First-principles data

Li₂CuF₄ [Fd3̄m, No. 227] | r2SCAN+rVV10 | mass density: 3.65 g/cm3 | energy relative to the most stable decomposition products: 113 meV/atom | cohesive energy (E_coh): 4.07 eV per atom